## bare monoclinic HfO2(-111), Hf atom (in C4H12HfN2; bonded to 2 N, and to 3 O of the surface) of the adsorbed product of the step Hf(NMe2)3* → Hf(NMe2)2* + NMe2* (earlier: Hf(NMe2)4 dissociates at its bond to NMe2), coverage 0.76 per nm²
PBEsol ΔSCF on r²SCAN+rVV10 geometries results
remark: its lab check passed, but had no case like this; the product may have lower forms; less sure for a transition metal in a compound
Hf 4f7/2 chemical shift referenced to the substrate's own Hf 4f7/2 line: -0.70 eV